rubidium yttrium actinium sulfide Rb<sub>2</sub>YAcS<sub>4</sub> (P2/m, No. 10) by r2SCAN+rVV10 → average partial charge on rubidium by Bader partitioning 0.80 e, average partial charge on yttrium by Bader partitioning 2.05 e, average partial charge on actinium by Bader partitioning 2.05 e, average partial charge on sulfur by Bader partitioning -1.43 e
Ce-Zn-Tl compound CeZnTl (P6<sub>3</sub>/mmc, No. 194) by DFT (r2SCAN) → average partial charge on cerium by Bader partitioning 1.37 e, average partial charge on zinc by Bader partitioning -0.29 e, average partial charge on thallium by Bader partitioning -1.08 e